Simulation summary

Q: What does HSE06 with r2SCAN's spin-orbit shift give for a GaSe/HfSe$_2$ van der Waals heterostructure?
A: The theoretical band gap E$_g$ of HfSe$_2$ is 1.13 eV and the theoretical band gap E$_g$ of GaSe is 2.98 eV.

Task: estimate the r2SCAN+rVV10 result for NaRhO$_2$(0001)/ZnO(10$\bar{1}$0).
Answer: work of separation W$_{sep}$ 1.16 J/m2, shortest interatomic distance across the interface 2.39 Å and interfacial dipole shift -2.64 eV

Q: What does r2SCAN+rVV10 give for the TiAl₃ (001)/Tl₂PtCl₆ (110) interface?
A: The shortest interatomic distance across the interface is 2.25 Å and the interfacial dipole shift is -1.14 eV.

Task: estimate the r2SCAN result for the Pd-Pt-Al compound Pd$_3$Pt$_4$Al (space group I4/mmm, tetragonal).
Answer: ΔH$_f$ -0.38 eV/atom

Task: estimate the r2SCAN+rVV10 result for V(110)/AlSb(110).
Answer: shortest interatomic distance across the interface 2.48 Å and interfacial dipole shift 0.883 eV

Task: estimate the r2SCAN+rVV10 result for R-3c LaCuO3(11-20) on P213 CoSi(110).
Answer: work of separation W$_{sep}$ 3.52 J/m2, shortest interatomic distance across the interface 1.63 Å and CPD 0.994 eV

Task: estimate the r2SCAN+rVV10 with HSE06 band edges result for Tm$_2$O$_3$(110) grown on BeSe(110) (remark: 4f levels left out).
Answer: valence band lineup (Tm$_2$O$_3$ measured from BeSe) -2.79 eV and conduction band lineup (Tm$_2$O$_3$ measured from BeSe) -0.482 eV

Q: What does HSE06 with spin–orbit coupling give for a Ga0.8125Al0.1875N/In0.1875Al0.625Ga0.1875N heterostructure, (0001) orientation, at the in-plane lattice constant of Ga0.8125Al0.1875N (remark: this method failed a lab check: barrier for holes)?
A: The valence band lineup (Ga0.8125Al0.1875N measured from In0.1875Al0.625Ga0.1875N) is 0.127 eV.

Task: estimate the r2SCAN+rVV10 result for AcH$_2$(111)/ErMg(110).
Answer: work of separation W$_{sep}$ 1.37 J/m2, shortest interatomic distance across the interface 2.26 Å and CPD -1.59 eV

Task: estimate the r2SCAN+rVV10 result for V(110) on ThO$_2$(111).
Answer: equilibrium interfacial distance d$_0$ 1.45 Å

Task: estimate the r2SCAN+rVV10 with HSE06 band edges result for Bi$_2$In$_4$S$_9$(001) grown on ZnSe(110).
Answer: valence band lineup (Bi$_2$In$_4$S$_9$ measured from ZnSe) -0.448 eV and conduction band lineup (Bi$_2$In$_4$S$_9$ measured from ZnSe) -0.485 eV

Q: What does r2SCAN+rVV10 give for CuSe$_2$(101)/NbPd$_3$(001)?
A: The work of separation W$_{sep}$ is 3.20 J/m2, the shortest interatomic distance across the interface is 2.43 Å and the CPD is 0.424 eV.